DFT results

- Sb2Te2S in R-3m, (0001) surface: r2SCAN+rVV10 surface formation energy 0.16 J/m^2
- CsPdCu5P2 in P4/mmm: DFT-r2SCAN surface energy γ of the lowest-energy face in its most stable termination 0.33 J/m^2
- Nb3IrB4 in P-6m2, element: Ir: DFT-r2SCAN surface energy γ of the lowest-energy face in its most stable termination 2.44 J/m^2, work function Φ for the most stable facet and termination 4.37 eV, iridium share of the lowest-energy facet viewed down the surface normal 95 %
- NiPb in P4/nmm, (111) surface, spin-paired calculation: DFT-r2SCAN surface formation energy 0.24 J/m^2
- BiInF6 in Pmc21: r2SCAN+rVV10 V/N 12.4 Å³/atom
- Ac3AsSe3 in R3c: DFT-r2SCAN net magnetic moment μ 0.00 μB per atom
- WReSi4 in Cmmm: DFT-r2SCAN crystallographic density Dx 10.10 g/cm3, formation energy with respect to competing phases 91 meV atom⁻¹, cohesion energy 5.95 eV/atom, N(EF) 0.25 per eV per atom
- Mn3GaC in Pm-3m: DFT-r2SCAN modulus of rigidity 70 GPa, Young's modulus E 174 GPa